Within HSE, Se on O's site in monoclinic HfO2 (P21/c) (on the O site with 3 Hf neighbours at a mean 2.08 Å, net spin 0 μB at charge +2 and 1 μB at charge +1) (remark: it has rearranged away from the named sites; one charge is never the lowest (negative U); such values missed their lab check) is found to have a ΔE<sub>rel</sub> at q = +2, initial geometry q = +1 of 1.94 eV, a Huang–Rhys factor S for relaxation in charge state +2 from the geometry of charge state +1 of 56, an effective harmonic phonon energy of the q = +2 potential energy curve in the +2/+1 configuration coordinate diagram of 32 meV, a ΔE<sub>rel</sub> at q = +1, initial geometry q = +2 of 2.11 eV, a Huang–Rhys factor S for relaxation in charge state +1 from the geometry of charge state +2 of 89 and an effective harmonic phonon energy of the q = +1 potential energy curve in the +2/+1 configuration coordinate diagram of 21 meV.
Within r²SCAN, P on C's site in 4H-SiC (P63mc) (on the 2a site with 4 Si neighbours at a mean 1.89 Å) is found to have a Bader charge on P for defect charge state q = +1 of -2.18 e.
Within LAK on r2SCAN geometries, an In atom (bonded to 5 O; 2.66 Å from the defect) at interstitial H (charge +1; as a hydroxyl; nearest metals Zn at 2.5 Å, Zn at 2.5 Å, In at 2.7 Å, Ga at 3.0 Å and Ga at 3.0 Å) in amorphous InGaZnO4 (cooled at 270 K/ps) (remark: such values missed their lab check, which had only other elements; a learned potential made the glass) is found to have a quadrupole coupling constant C_Q of ¹¹⁵In of 187 MHz.
Within GGA-PBEsol, Si randomly substituted for Ta in Ta (#229) (N<sub>defects</sub>/N<sub>sites</sub> = 6.0/100) is found to have a root-mean-square displacement of atoms from their ideal lattice positions of 0.07 Å and a largest principal strain against the perfect crystal at equal volume (in any cell, uncertain by up to 2 points) of 0.6 %.
A Pt-on-Ga substitution in zinc-blende GaAs (-1 charge state, 1 × 10²⁰ defects per cm³, excluding phonon scattering by free carriers) was studied in HSE06 (partly with r2SCAN force constants) + T-matrix and Boltzmann transport (remark: the same calculation in r2SCAN missed its lab check on dopants that give free carriers; the defect's scattering is probably a little low; rough, as its electronic state depends on the k-points; the force constants are rough), where its lattice thermal conductivity (T = 300 K, boundary mean free path Λ<sub>b</sub> = 20 nm) equals 5.26 W m⁻¹ K⁻¹, its lattice thermal conductivity (T = 300 K, boundary mean free path Λ<sub>b</sub> = 100 nm) equals 9.22 W m⁻¹ K⁻¹ and its lattice thermal conductivity (T = 300 K, boundary mean free path Λ<sub>b</sub> = 1000 nm) equals 13.6 W m⁻¹ K⁻¹.
the reaction cyclo[C(CH2CH3)(SiH)CHCHCHCH]* → (EtCp)* + SiH* on Si-terminated NiSi2(111) was studied in r2SCAN+rVV10//rev-vdW-DF2 (remark: not checked against measurements), where its ΔE<sub>rxn</sub> (species adsorbed separately) equals 0.21 eV.
Within HSE, N on O's site in amorphous In-Zn oxide (In:Zn = 1:5) (at an O site originally bonded to Zn at 1.96 Å, Zn at 1.99 Å, Zn at 2.01 Å, Zn at 2.09 Å, Fermi level at the conduction band minimum, against ½N2 and ½O2) (remark: a learned potential made the glass; not checked against measurements, and a related check on crystals missed; one site in one model) is found to have an energy required to form the defect in charge state +1 of 4.96 eV and an energy required to form the defect in charge state -1 of 3.89 eV.
Within DD-PBE0 on r2SCAN geometries, a single Mo atom inserted into an amorphous SiCN:H network with 39 at.% H (q = +1, midgap Fermi level, mean over the most stable site in each supercell) (remark: not checked against measurements; the glass is a bond-switching model; the glass settled further in some cells) is found to have a solution energy relative to a free molybdenum atom of -1.72 eV.
The reaction N-H* + BCl3 → N-BCl2* + HCl on a-Si<sub>2</sub>N<sub>2</sub>O with NH<sub>2</sub>, OH and NH surface densities of 1.7, 3.4 and 3.4 nm⁻² (1.18 nm² supercell, gas pressure 10 Pa) was studied in transition-state theory on optB88-vdW//r2SCAN+rVV10 (remark: r2SCAN+rVV10 missed its lab check on sticking probabilities; includes a surface proton's move; its edge-sharing tetrahedra may be unusually reactive; one patch of a glass that a learned potential made; the slab has a lower form; with estimated vibrations), where its Arrhenius activation energy of the surface reaction starting from the adsorbed state at 250 °C equals 0.70 eV and its base-10 logarithm of the unimolecular rate constant from the adsorbed state in s⁻¹ at 250 °C equals 6.5.
Within PBE0-D3(BJ), gaseous Rh(thd)(C2H4)2 (thd: 2,2,6,6-tetramethyl-3,5-heptanedionato) is found to have a dipole moment μ of 1.44 D, an energy of the highest occupied molecular orbital of -5.95 eV, a calculated HOMO–LUMO gap of 4.82 eV, a zero-point correction of 1030.7 kJ mol⁻¹, an entropy at 298 K and standard pressure of 622 J/(mol K) and a calculated harmonic wavenumber of the strongest IR absorption band of 1628 cm-1.
Within PBEsol + Landauer transport, substitutional Zn on the Mo site at the (112)[1-10] symmetric tilt grain boundary of C11b MoSi<sub>2</sub> (solute coverage 1.22 atoms/nm²) (remark: the same calculation in r2SCAN missed its lab check on pure metals' clean boundaries; may not be converged; sensitive to the cell, as the crystal has few channels) is found to have an excess specific resistance relative to the clean boundary of -2.2 fΩ m², a Sharvin-corrected specific resistance of 11.5 fΩ m², a 1 − T̄ (T̄ = mean electron transmission probability) of 62.4 % and a ballistic Landauer conductance per unit area of 0.05420 ×10¹⁵ S/m².
(Mg, Hf)-codoped w-AlN with Mg on 16.7% and Hf on 16.7% of cation sites ((0001)-oriented film at +3% biaxial strain, single Al<sub>32</sub>Mg<sub>8</sub>Hf<sub>8</sub>N<sub>48</sub> special quasirandom structure, monodomain) was studied in LDA (remark: the same calculation in r2SCAN+rVV10 missed its lab check), where its effective thin-film piezoelectric coefficient d<sub>33</sub>,f (substrate-clamped, along the surface normal) equals 29.41 pm/V.
Within LAK, a stack of amorphous Al2O3 between TaN(001) electrodes (interface 2) (remark: one small model of the interface; the same calculation in HSE06 failed its lab check) is found to have a Φ<sub>Bn</sub> = E<sub>C</sub>(oxide) − E<sub>F</sub>(metal) of 0.61 eV.
Within r²SCAN, the C11b WSi<sub>2</sub> (2 -1 2)/(3 -7 14) 39° asymmetric grain boundary (remark: not checked against measurements; a lower structure may exist) is found to have an interfacial energy of the grain boundary of 2.41 J m⁻².
SiHCl<sub>3</sub> + Si<sub>2</sub>H<sub>6</sub> → SiH<sub>3</sub>SiHCl<sub>2</sub> + SiH<sub>3</sub>Cl (silylation, gas phase) was studied in ωB97M-V//ωB97X-D3(BJ) (remark: not checked against measurements), where its ΔH<sub>rxn</sub> at 298 K equals 8.2 kJ mol⁻¹, its reaction free energy ΔG at 100 °C and 1 bar equals 2.5 kJ mol⁻¹, its reaction free energy ΔG at 200 °C and 1 bar equals 1.4 kJ mol⁻¹, its reaction free energy ΔG at 300 °C and 1 bar equals 0.4 kJ mol⁻¹ and its reaction free energy ΔG at 400 °C and 1 bar equals -0.6 kJ mol⁻¹.
Within r2SCAN ΔSCF, the nearest metal to an H on metal at an O vacancy holding two H (charge 0) in a-InZnO (In:Zn = 1:3) (remark: not checked against measurements; a learned potential made the glass; some sites include a lasting rearrangement of the glass) is found to have a mean Zn 2p core-level binding-energy shift over 7 Zn sites (relative to the Zn mean in the defect-free film) of 0.19 eV, a Zn 2p BE shift vs. the defect-free film's Zn mean (lowest of 7 Zn sites) of -0.01 eV, a Zn 2p chemical shift with respect to the average Zn 2p binding energy in the defect-free film, highest of 7 sites where that atom is zinc of 0.35 eV and a site-to-site variation (1σ) in the Zn 2p core-level shift across the 7 sites where the atom in question is Zn of 0.12 eV.
Within r2SCAN+rVV10, rutile TiO2 with 1 Al for Ti and 1 P for Ti in 16 formula units (lowest arrangement found, stress-free, space group P1, the ideal rutile cell's axes a ≤ b) (remark: not checked against measurements; the rutile cell can't hold a distortion that may lower it) is found to have a unit-cell dimension a of 4.604 Å, a lattice parameter b of 4.624 Å, a c of 2.930 Å, a formula-unit volume of 31.18 Å^3 and a largest deviation of α, β or γ from 90° of 0.7 °.
Within ωB97M-V//ωB97X-D3(BJ), gaseous Zn(OtBu)⁺ (cation of: (tert-butoxo)zinc) (remark: the ion is at best metastable) is found to have a lowest-energy spin multiplicity of 1.
Within RPBE//rev-vdW-DF2, the elementary step SiH<sub>3</sub>SiH<sub>2</sub>SiH<sub>2</sub>* → SiH<sub>3</sub>SiH<sub>2</sub>* + SiH<sub>2</sub>* on Si-terminated PtSi(011) (b < a < c setting) (remark: not checked against measurements) is found to have a ΔE<sub>rxn</sub> (species adsorbed separately) of -0.28 eV.
HF(ads) → F(ads) + H(ads) on Ru(0001) at 9.8 nm⁻² O precoverage (slab cell with a surface area of 1.02 nm²) was studied in RPBE//rev-vdW-DF2 (remark: it binds differently on the clean surface), where its ΔE<sub>a</sub>,app (covered − clean), with gas-phase reference states equals 0.54 eV.
Within a collision-limit estimate on PBE0-D3(BJ), the gas-phase reaction MoO2F2 → MoO2F + F (remark: not checked against measurements) is found to have a log10(k∞,max/s⁻¹) at 200 °C of -41.6, a log10(k∞,max/s⁻¹) at 300 °C of -31.2 and a log10(k∞,max/s⁻¹) at 400 °C of -24.0.
The band of the Ge-H stretch of GeH bonded to three Ge (one mode per cell) at the reacting site after the step O-H* + MoO2Cl2 → O-MoO2Cl* + HCl on dimerized Ge(100)-(2×1) slab with one Ge–OH and one Ge–H bond per dimer (all Ge–OH on the same side of the row) (1.3 nm² per periodic cell) was studied in GGA-PBEsol (remark: not checked against measurements; the product may have lower forms; rough, from few k-points), where its per-cell infrared absorption intensity summed over x and y in the surface plane equals 3.2 km/mol.
polar orthorhombic (Pca21) ZrO2 with Y on 12.5% of the cation sites, Si on 6.25% of the cation sites and compensating vacancies on 3.12% of the O sites (stress-free, one quasi-random Zr26Y4Si2O62 cell, uniform polarization reversal with oxygen crossing the cation planes, through Pbcm) was studied in LDA (remark: the same calculation in r2SCAN+rVV10 missed its lab check; real films switch at far lower fields), where its intrinsic switching field from the maximum slope of the energy path, forward equals 18.6 MV/cm and its intrinsic coercive field from the maximum slope of the switching path, backward equals 22.8 MV/cm.
the gas-phase dissociative ionization e⁻ + HfCp2(NH2)2 → HfCp(NH2)2⁺ + Cp + 2 e⁻ was studied in r2SCAN-D4//ωB97X-D3(BJ) (remark: not checked against measurements), where its thermodynamic threshold energy at 0 K equals 9.34 eV.